{"compound": "aqueous-phase [Ag(NO₃)(OH)(H₂O)]−", "system": "T-shaped, singlet, ligand bound by 1 O; ligand, in any protonation state: nitrate", "method": "B3LYP-D4/C-PCM with 12 explicit outer waters", "mean silver–ligand oxygen bond length [Å]": 2.214, "average silver–hydroxide bond distance [Å]": 2.137, "⟨r(Ag–OH2)⟩ [Å]": 2.870, "number of hydrogen bonds donated to outer-sphere water molecules": 1, "hydrogen-bond number N_HB (donor: outer waters, acceptor: solute)": 5}